Compound	Space group	Case	Theory	Remark	Result
orthorhombic NbRhP	Pnma, orthorhombic	neutral Nb-on-Rh antisite, 24-atom supercell, elemental reference states	AM05	doubtful: it includes the strain energy of another functional's geometry	energy of formation 0.74 eV
(112̄0)-oriented rhombohedral CrTi₂ZrN₄ surface	R3m, rhombohedral	7.6 Å thick layer	DFT-PBEsol	-	density of states N(E) averaged over approximately E_F ± 0.2 eV 0.474 states/eV per atom; electron spin polarization in an energy window around E_F 2.67 %